Computed values

| formula | symmetry | case | theory | remark | result |
|---|---|---|---|---|---|
| Dy2Ni9Ga8 | R-3m | - | DFT-r2SCAN | 4f moments left out; the magnetic order is undecided | maximum on-site magnetic moment 0.12 μ_B; μ0M 0.04 T; magnitude of the spin polarization at the Fermi level 6 %; energy by which FM order is favored over the best competing order 1 meV per magnetic atom |
| MnNi₄O₅ | R-3m, #166 | temperature: 300, grain: 20 | Boltzmann equation in the hybrid HSE06 | - | mean relative phonon linewidth at 300 K (BTE, HSE06) 2.06 %; κC/(κP + κC) at 300 K (phonon BTE, HSE06) 3.64 % |